Simulation summary

BiScO3 (bismuth scandium oxide) in R3c / MS2 (remark: doubtful: it includes the strain energy of another functional's geometry) / formation energy: -2.41 eV atom⁻¹